First-principles data

1. Ca2LaCu4O8 in P2/c: r2SCAN meta-GGA net spin moment 0.00 μB per atom
2. YTh2 in P6/mmm, (21-30) surface: r2SCAN meta-GGA E_vac − EF 3.42 eV
3. Y4As2S3 in P-3m1: r2SCAN+rVV10 ρ_calc 4.42 g cm⁻³, formation energy ΔEcp relative to the most competing phases 128 meV per atom, cohesive energy 5.67 eV atom⁻¹
4. RbKSn2 (310) surface in #142: r2SCAN+rVV10 (remark: may be polar) surface energy γ 0.38 J/m²
5. La4C9 in #220: r2SCAN meta-GGA net spin moment 0.00 μB per atom
6. AcAsS (100) surface in #62: r2SCAN meta-GGA ionisation energy 5.23 eV
7. AgSbO3 (102) surface in #51: r2SCAN meta-GGA (remark: may be polar) surface energy γ 0.99 J/m²
8. Pt2SnSb in P-6m2, (11-20) surface: r2SCAN meta-GGA surface energy γ 0.96 J/m²
9. V8O9 in #2: HSE06 hybrid DFT volume per atom 10.1 Å3/atom
10. ZrCu2Zn (331) surface in #225: r2SCAN meta-GGA surface energy γ 1.88 J/m²
11. GaHfSe3 in #148: r2SCAN+rVV10 net spin moment 0.00 μB per atom
12. Li3FeAl2O6 in #96: r2SCAN+U E_f -2.64 eV atom⁻¹